F-43m SiGe(110) on I41/amd ScVO4(101) by r2SCAN+rVV10 => work of separation (WoS) 1.06 J/m², minimum distance across the interface d_min 1.70 angstrom, interface dipole barrier 1.50 eV
Sc₃InN(110) [Pm-3m] grown on copper gallium diselenide (110) [I-42d] by r2SCAN+rVV10 (remark: this method failed a lab check: work of separation) => work of separation (WoS) 1.96 J/m²
Fd-3m PrMg2(110) on Pm-3m FeNi3(110) by r2SCAN+rVV10 => work of separation (WoS) 3.39 J/m², minimum distance across the interface d_min 2.47 angstrom, Φ(PrMg₂) − Φ(FeNi₃) -1.20 eV
LaPb₃(100) [Pm-3m] grown on Zn₃Mo₂O₉(10-2) [P2₁/m] by r2SCAN+rVV10 (remark: this method failed a lab check: work of separation) => work of separation (WoS) 1.15 J/m²
scandium dodecaboride (111) [Fm-3m] grown on ruthenium diboride (100) [Pmmn] by r2SCAN+rVV10 => work of separation (WoS) 4.34 J/m², minimum distance across the interface d_min 1.77 angstrom, Φ(ScB₁₂) − Φ(RuB₂) 0.68 eV
aluminum arsenide (110) [F-43m] grown on zinc silicon arsenide (101) [I-42d] by r2SCAN+rVV10 => work of separation (WoS) 0.90 J/m², minimum distance across the interface d_min 2.33 angstrom, interface dipole barrier 0.10 eV
Fe₃Al₂Si₄(010) [Cmcm] grown on Sr₃GeO(100) [Pnma] by r2SCAN+rVV10 (remark: this method failed a lab check: work of separation) => work of separation (WoS) 1.41 J/m²
Ti₃AlN(110) [Pm-3m] grown on lead titanate (100) [P4mm] by r2SCAN+rVV10 (remark: this method failed a lab check: work of separation) => work of separation (WoS) 3.49 J/m²
C2/m Pt3Si(110) on Im-3m V(110) by r2SCAN+rVV10 => work of separation (WoS) 5.33 J/m², minimum distance across the interface d_min 2.48 angstrom, Φ(Pt₃Si) − Φ(V) 0.56 eV
yttrium dihydride (111) [Fm-3m] grown on tantalum disilicide (0001) [P6₄22] by r2SCAN+rVV10 => work of separation (WoS) 2.39 J/m², minimum distance across the interface d_min 1.93 angstrom, Φ(YH₂) − Φ(TaSi₂) -1.27 eV
thallium(0001) bonded to FeB-type titanium monosilicide (110) by r2SCAN+rVV10 => interfacial cleavage energy 1.25 J/m², work of adhesion (limited to the metal's work of cohesion) 0.94 J/m², equilibrium wetting angle θeq 0 degrees, film–substrate separation 2.05 angstrom
SrMg₂As₂(0001) [P-3m1] grown on cadmium telluride (111)B [F-43m] by r2SCAN+rVV10 => work of separation (WoS) 0.91 J/m², minimum distance across the interface d_min 2.51 angstrom, interface dipole barrier 0.19 eV
gallium oxide (01-12) [R-3c] grown on zinc germanium nitride (010) [Pna2₁] by r2SCAN+rVV10 => work of separation (WoS) 3.05 J/m², minimum distance across the interface d_min 1.83 angstrom, interface dipole barrier -0.37 eV
Sr(111) on B-ended ScB2(11−21) (aluminium diboride structure) by r2SCAN+rVV10 => interfacial cleavage energy 2.42 J/m², work of adhesion (limited to the metal's work of cohesion) 0.86 J/m², equilibrium wetting angle θeq 0 degrees, film–substrate separation 1.76 angstrom
iridium(001) bonded to B-terminated aluminium diboride-type titanium diboride (0001) by r2SCAN+rVV10 => interfacial cleavage energy 5.58 J/m², work of adhesion (limited to the metal's work of cohesion) 5.58 J/m², equilibrium wetting angle θeq 55 degrees, film–substrate separation 1.92 angstrom
Fm-3m SnTe(110) on P21/m ZrS3(001) by r2SCAN+rVV10 => work of separation (WoS) 0.30 J/m², minimum distance across the interface d_min 3.39 angstrom, interface dipole barrier -0.34 eV